Calculated properties

Task: estimate the RPBE at r²SCAN's lattice result for interstitial C next to interstitial H in diamond cubic Si (Fd-3m) (charge -1, C1 symmetry).
Answer: d(C–H) at the defect (64-atom host supercell, 1 k-point) 1.111 Å